Simulation summary

Crystal, Space group, Case, Functional, Result
Pd3Si, Pnma, -, r2SCAN, shear modulus μ 48 GPa; E-modulus 132 GPa
Ca3SbN, Pm-3m, start: r²SCAN, G0W0 from r²SCAN, minimum direct G0W0 band gap (r2SCAN starting point) 1.48 eV; difference between the direct and fundamental band gaps (G0W0 from r2SCAN) 0.00 eV